{"compound": "the reaction Al(N(CH3)2)3* + Co(tmeda)Cl2* → Al(N(CH3)2)3Cl* + Co(tmeda)Cl* on Al/Co-terminated CoAl(110)", "system": "tmeda: tetramethylethylenediamine", "method": "rev-vdW-DF2", "remark": "this method missed its lab check; close to its periodic image, so may depend on the cell's size; the barrier may be far too high, as the path may not begin at the reactant's lowest pose; no saddle, as the path falls straight to the products", "energy of the proposed path's top above the separately adsorbed reactants [eV]": 0.83}
{"compound": "a-InGaZnO4 at a low density of 4.75 g/cm³", "system": "O atom (neighbours Ga at 1.96 Å (which has 4 O), Ga at 1.97 Å (4 O), Zn at 2.07 Å (3 O), Zn at 2.07 Å (4 O); 1.94 Å from the defect) at an O vacancy holding one H (charge +1; as H on metal; the missing O was bonded to 1 In, 1 Ga and 1 Zn; nearest metals Zn at 1.8 Å, Ga at 2.2 Å, In at 2.2 Å, Ga at 3.2 Å and Zn at 3.7 Å)", "method": "HSE06 ΔSCF on r2SCAN geometries", "remark": "not checked against measurements; a learned potential made the glass; without the cell's charged background, about 0.2 eV higher per unit of positive charge", "core-level O 1s binding-energy shift (relative to its element's mean in the defect-free film) [eV]": 0.87}
{"compound": "gaseous MoCl2⁻", "system": "sextet, anion of: molybdenum dichloride", "method": "ωB97X-D3(BJ)", "zero-point energy [eV]": 0.045}
{"compound": "third intermediate in the aqueous cleavage of the Si-O bond of Si(OSiH3)2(OH)-OH (a cluster model of SiO2) by HF with H3O⁺", "system": "3 further explicit waters, etchant at 1 mol/L, its parts already together, associative path; at this point: adduct", "method": "ωB97M-V/SMD//B3LYP-D4", "Si-O Wiberg bond order (bond to the leaving group)": 0.58, "intrinsic atomic orbital charge on the central Si [e]": 1.94, "intrinsic atomic orbital charge on the leaving O [e]": -0.74, "Si-F Wiberg bond order (new bond)": 0.53}
{"compound": "single Mo atom on unsupported 1H-phase WSe2 monolayer with one substitutional O at an upper-face Se site", "system": "relaxed adsorption geometry, approach from above, periodic sheet of 81 atoms", "method": "r2SCAN+rVV10", "highest filled level relative to the vacuum (on the atom's side) [eV]": -4.21, "lowest empty level relative to the vacuum (on the atom's side) [eV]": -3.77}
{"compound": "a rearranged form of bare monoclinic HfO2(001), after replacing 0.9 O per nm² by 2 Cl each", "system": "1.05 nm² cell", "method": "r2SCAN+rVV10", "remark": "from a provisional projection", "mean ICOHP of the intact back bonds to O before the modification (surface Hf bonded to 1 Cl of the added atoms) [eV]": -5.12, "mean ICOHP of the intact back bonds to O after the modification (surface Hf bonded to 1 Cl of the added atoms) [eV]": -5.28}
{"compound": "interstitial O at the Σ3 (111)[1-10] symmetric tilt grain boundary in CsCl-type RuAl", "system": "6.49 solute atoms per nm²", "method": "r²SCAN", "shortest O-Al distance [Å]": 1.95, "shortest O-Ru distance [Å]": 2.22, "Bader charge of the O solute [e]": -1.54, "expansion normal to the boundary, relative to the clean one [Å]": 0.08}
{"compound": "gas-phase reaction SiF3(NMe2) → SiF2(NMe2) + F", "method": "ωB97M(2)//PBE0-D3(BJ)", "bond dissociation enthalpy at 298 K [kJ/mol]": 674.5}